First-principles data

## ZrIrAs (P4_2/mmc)
HSE06 results
theoretical band gap Eg: 0.00 eV

## W3MoGe2Si6 (Pm), under uniaxial strain of +2% in the [010] direction
GGA-PBEsol results
theoretical band gap Eg: 0.00 eV

## Mg2Hg3SeSTe3 (C222_1), at the lattice parameters of Mg2Cd3SeSTe3
HSE06 results
theoretical band gap Eg: 1.05 eV

## C2ZnN2 (I-42d)
rVV10 results
remark: doubtful: it relaxed to a cell whose proportions differ from the given one's by over 8%
theoretical band gap Eg: 5.27 eV

## C2H6Br5SeTa (Cmc2_1), +0.8% isotropic strain within the (100) plane
mBEEF results
theoretical band gap Eg: 2.29 eV

## Ag4SiGeS6 (Cm), at a pressure of 4 GPa
HSE06 results
theoretical band gap Eg: 2.00 eV

## C2N2O6S2 (C2/c)
MN15 results
theoretical band gap Eg: 7.46 eV

## SnGeSSe3 (P3m1), +1.6% isotropic strain within the (0001) plane
BEEF-vdW results
remark: doubtful: the gap is so narrow that the bands may be crossed or inverted
theoretical band gap Eg: 0.03 eV

## MgCdZn4Te6 (P3m1)
HSE06 results
theoretical band gap Eg: 1.85 eV

## AuCl3 (P2_1/c), under biaxial strain of +2.25% in the (001) plane, other dimensions fixed
evGW0@r2SCAN results
theoretical band gap Eg: 3.71 eV

## CuAuSn6 (R-3)
HISS results
theoretical band gap Eg: 0.00 eV

## LiTiPb2O6 (I4/m)
r²SCAN results
theoretical band gap Eg: 0.00 eV